DFT results

DFT (r2SCAN) run on LuVN2 [P63/mmc] finished: elastic constant C44 = 160.0 GPa, Poisson's ratio (Hill average) = 0.221, longitudinal speed of sound in a polycrystal = 6.920 km/s, transverse speed of sound in a polycrystal = 4.140 km/s, elastic Debye temperature = 619.9 K
HSE12s run on Ta₂AgCo₃Ni₂ [#65] finished: density of states within about 0.2 eV of the Fermi level = 0.274 states/eV per atom